DFT results

ScAsO3 (R3m)
functional: DFT-PBEsol
ε(0): 10.0

LaF2I (R-3m)
functional: HSE06+D3
volume per atom: 22.4 Å³ per atom

ordered Cs0.5Rb0.5CdAs (P-3m1), at the lattice parameters of CsKCd2As2
functional: DFT-HSE06
average distance from each atom to its closest neighbor: 3.020 Å
⟨d⟩ from the Rb site to its 12 NNs: 3.718 Å

Na2YSbTe4 (P2/m)
functional: PET-OMat-S (machine-learned potential)
volume per atom: 32.3 Å³ per atom

TaVNbRu (P4mm)
functional: MACE-MPA-0 (machine-learned potential)
formation energy: -0.22 eV per atom

NiAs-type PtPb
functional: r²SCAN+SOC
electronic density of states near the Fermi level (within about 0.4 eV): 0.467 states/eV per atom

AgInP2Se5S (P1)
functional: BEEF-vdW
hole conductivity effective mass (directional harmonic mean): 0.965 m_0

Ba2SrCu3O6 (C2/m), (100) in-plane biaxial strain of +1.6%
functional: DFT-PBEsol
lowest zone-centre optic mode frequency (negative when imaginary): 101.7 1/cm